DFT results

Formula & Space group & System & Theory & Remark & Result \\
\hline
parallel-plate capacitor of wurtzite-type AlN(0001) with both Mo(110) plates grounded & - & 6 cation layers thick, bcc Mo strained to match the film, abrupt interfaces, single domain & PBEsol with a finer k-mesh on r2SCAN+rVV10 geometries & the same calculation in r2SCAN+rVV10 missed its lab check; the film is so thin that its interfaces distort its middle; includes any change in the interface's bonding & switching-induced shift of the electron injection barrier (P away from minus toward the electrode) -0.57 eV \\
bare W(110) & - & inhibitor layer of HCOOH (bound by HCOOH → CHO2* + ½ H2), 1.48 nm² cell & rev-vdW-DF2//r2SCAN+rVV10 & r2SCAN+rVV10 missed its lab check on layers' densities and losses & ΔE$_{rxn}$ per added molecule, 0 → 0.7 nm⁻² -2.01 eV; ΔE$_{rxn}$ per added molecule, 0.7 → 1.3 nm⁻² -2.06 eV; ΔE$_{rxn}$ per added molecule, 1.3 → 2 nm⁻² -2.02 eV; ΔE$_{rxn}$ per added molecule, 2 → 2.7 nm⁻² -2.15 eV; ΔE$_{rxn}$ per added molecule, 2.7 → 4 nm⁻² -2.14 eV; ΔE$_{rxn}$ per added molecule, 4 → 4.7 nm⁻² -2.20 eV \\
MgO & Fm-3m & F on O's site next to a vacancy of Mg, in its lowest form at each charge & HSE06 & not checked against measurements & ε(0/−) − E$_v$ 0.75 eV; pressure coefficient of ε(0/-1) − E$_V$ 4 meV/GPa; pressure coefficient of E$_C$ − ε(0/-1) 60 meV/GPa \\
amorphous InGaZnO4 & - & Zn atom (bonded to 4 O and 1 H; to 5 O without the defect; 1.70 Å from the defect) at interstitial H (charge -1; as H on metal; nearest metals Ga at 1.7 Å, Zn at 1.7 Å, Zn at 2.8 Å, Ga at 3.1 Å and Zn at 3.2 Å) & HSE06 on r2SCAN geometries & such values missed their lab check; a learned potential made the glass; usually not the lowest form at this charge & electric quadrupole interaction constant C_Q(⁶⁷Zn) -21.0 MHz \\